Simulation summary

Formula & Space group & Case & Functional & Remark & Result \\
\hline
Rb₅NaO₂Te & P4/mmm & chlorine-for-tellurium substitution, on 1 of 4 sublattice sites & r2SCAN meta-GGA & - & lattice constant a 5.573 Å; c-axis lattice parameter 10.19 Å; average of the 12 shortest interatomic distances from the doping site 3.805 Å; volume change per atom -1.451 % \\
CdPSe₂S & C2/m & - & rVV10 & without LO-TO splitting & top zone-centre optical mode 516 1/cm \\